At the B2GP-PLYP-D3(BJ)//ωB97X-D3(BJ) level, gaseous NiI(NH2) (name: amidoiodonickel) (remark: the singlet is spin-contaminated, so the true gap is probably about twice this) shows a relative electronic energy of the singlet (triplet = 0) of 0.63 eV.

At the PBE0-D3(BJ)//ωB97X-D3(BJ) level, gaseous MoCpF2⁺ (triplet, cation of: (cyclopentadienyl)difluoromolybdenum) (remark: the singlet is spin-contaminated, so the true gap may differ much; a ground state's spin is unsure) shows a relative electronic energy of the singlet (triplet = 0) of 0.21 eV.